DFT results

Within r2SCAN+rVV10, LiAcOI₂ (P4/nmm, #129) is found to have an average QTAIM atomic volume of Li of 4.3 Å³, an average QTAIM atomic volume of Ac of 23.3 Å³, an average QTAIM atomic volume of O of 14.3 Å³ and an average QTAIM atomic volume of I of 48.3 Å³. Within r2SCAN+rVV10, C7H6BFO2 (P-1) is found to have an average QTAIM atomic volume of C of 10.2 Å³, an average QTAIM atomic volume of H of 5.4 Å³, an average QTAIM atomic volume of B of 2.1 Å³, an average QTAIM atomic volume of O of 16.1 Å³ and an average QTAIM atomic volume of F of 16.5 Å³. YRu₂Sb₂ (I4/mmm, #139) was studied in r²SCAN, where its average QTAIM atomic volume of Y equals 17.3 Å³, its average QTAIM atomic volume of Ru equals 20.5 Å³ and its average QTAIM atomic volume of Sb equals 23.3 Å³. Rb₅InS₄ (P2₁/m, #11) was studied in r2SCAN+rVV10, where its average QTAIM atomic volume of Rb equals 29.2 Å³, its average QTAIM atomic volume of In equals 20.2 Å³ and its average QTAIM atomic volume of S equals 40.3 Å³. V₆O₁₃ (C2/m, #12) was studied in r2SCAN+U, where its average QTAIM atomic volume of V equals 6.9 Å³ and its average QTAIM atomic volume of O equals 13.3 Å³. CoAuTe₄ (P2/m, #10) was studied in r2SCAN+rVV10, where its average QTAIM atomic volume of Co equals 12.5 Å³, its average QTAIM atomic volume of Au equals 23.5 Å³ and its average QTAIM atomic volume of Te equals 28.9 Å³. Ba₂Mn₃As₂O₂ (I4/mmm, #139) was studied in r²SCAN, where its average QTAIM atomic volume of Ba equals 24.1 Å³, its average QTAIM atomic volume of Mn equals 13.6 Å³, its average QTAIM atomic volume of As equals 30.2 Å³ and its average QTAIM atomic volume of O equals 13.9 Å³. Sc₄ZrNi (P4/mmm, #123) was studied in r²SCAN, where its average QTAIM atomic volume of Sc equals 17.0 Å³, its average QTAIM atomic volume of Zr equals 36.1 Å³ and its average QTAIM atomic volume of Ni equals 26.4 Å³.